When Ag5S [#65] is calculated with r²SCAN, the bare Drude plasma energy is 4.84 eV, the smallest principal Drude plasma energy ħω_p is 4.29 eV, the lowest plasmon frequency is 11.02 eV, the opaque-surface solar absorptance α_sol is 47 %, the T_lum (film thickness 10 nm) is 29 % and the width of the photon-energy range with hyperbolic dispersion is 0.00 eV. We ran r2SCAN+rVV10 on BaLa2Se4 [#63] and found that its CBM effective mass is 0.63 m_e.